Crystal & Space group & Method & m$_{e}$* [m0] \\
\hline
silver mercury chloride AgHg$_{3}$Cl$_{8}$ & P$\bar{1}$ & r²SCAN+rVV10 & 19.00 \\